Simulation summary

Task: estimate the DFT-PBE result for a (11-20)-oriented Ga5P2As3 surface [R3m] (8.0 Å thick).
Answer: surface energy per unit area 0.6 J/m^2

Q: What does vdW-DF2 give for the (001) surface of Ni3Al4 [C2/m] (13.6 Å film) (remark: doubtful: it includes the strain energy of another functional's geometry)?
A: The surface energy per unit area is 1.1 J/m^2.

Q: What does PET-OMAD-S (machine-learned potential) give for the (100) surface of In5As3Sb2 [I-4m2] (4.4 Å film)?
A: The surface energy per unit area is 0.4 J/m^2.

Task: estimate the MEAM (force field) result for a (110)-oriented L10 PtCo surface [P4/mmm] (7.6 Å thick).
Answer: surface energy per unit area 2.4 J/m^2

Q: What does DFT (LDA) give for a (010)-oriented Al3GaN4 surface [Cm] (7.8 Å thick) (remark: doubtful: it includes the strain energy of another functional's geometry)?
A: The surface energy per unit area is 2.4 J/m^2.

Q: What does DFT-r2SCAN give for a (11-20)-oriented Al2Ga2SbAs3 surface [R3m] (10.4 Å thick) (remark: doubtful: it includes the strain energy of another functional's geometry)?
A: The surface energy per unit area is 0.7 J/m^2.

Q: What does PET-OMat-S (machine-learned potential) give for a (110)-oriented Fe2VTi surface [P4/mmm] (8.1 Å thick)?
A: The surface energy per unit area is 2.3 J/m^2.

Q: What does rev-vdW-DF2 give for the (110) surface of HfPdBi [I4mm] (7.2 Å film)?
A: The surface energy per unit area is 1.2 J/m^2.